{"formula": "hexagonal ScZnGe (scandium zinc germanide)", "sg": "P6₃/mmc", "xc": "r2SCAN", "D(E_F) [per eV per atom]": 0.17}
{"formula": "tetragonal Mo-Cr-Rh compound Mo₃CrRh₄", "sg": "I4/mmm", "xc": "r2SCAN", "D(E_F) [per eV per atom]": 0.51}
{"formula": "tetragonal Ta-V-Ga compound Ta₂VGa₂", "sg": "P4/mbm", "xc": "r2SCAN", "D(E_F) [per eV per atom]": 0.38}
{"formula": "tetragonal La-Zn-Sn compound LaZn₂Sn₂", "sg": "I4/mmm", "xc": "r2SCAN", "D(E_F) [per eV per atom]": 0.45}